Computed values

At the rev-vdW-DF2 level, the reaction CHCHCHO* → CHCHCH* + O* on Cu(111) (remark: this method missed its lab check) shows a forward activation barrier from the adsorbed reactant of 1.52 eV. According to RPBE//rev-vdW-DF2, *MoF5 → *MoF4 + *F over Mo(110) (remark: it probably has a faster way to split) has a forward activation barrier from the adsorbed reactant of 0.13 eV and an E_TS relative to the gas-phase reactant of -2.49 eV.